Computed values

Q: What does r2SCAN meta-GGA give for GaAuI4 [#82] (remark: without LO-TO splitting)?
A: The highest zone-center phonon frequency is 212 cm-1.